Ba₃Bi₂O₆ (space group I4/mmm) by r2SCAN => bulk modulus B0 78 GPa
Mg7Be15In2Te24 (space group P1), carriers: both by HSE06 without spin-orbit coupling, at 300 K => electron density-of-states effective mass (HSE06 without spin-orbit coupling) 1.46 mₑ, HSE06 hole DOS effective mass without spin-orbit coupling 0.74 mₑ